Calculated properties

At the r2SCAN level, Ag2CdGeO4 in Pbcn shows a volume per atom of 13.2 Å^3/atom.
According to r2SCAN, SiPN3 in Cc has a shear modulus μ of 117 GPa and a Young's modulus of 277 GPa.